Calculations on gaseous ICl⁺ (doublet, cation of: iodine monochloride) with ωB97X-D3(BJ) yield a distance between I and Cl of 2.213 Å.